Calculated properties

compound; space group; case; functional; result
Y3C2; P-3m1; -; phonons alone in r²SCAN, at 300 K; "mean free path of electrons at 300 K 9.8 nm; phonon-limited resistivity at 300 K in r2SCAN, with any correction for spin-orbit coupling 41.67 μΩ cm"
Ac4Cd3In5; P3m1; spin-orbit: if heavy; Ziman's formula (on r²SCAN's electron-phonon coupling, with PBEsol's spin-orbit correction); rise of the phonon-limited resistivity with temperature at 300 K in r2SCAN, with any correction for spin-orbit coupling 0.339 % per K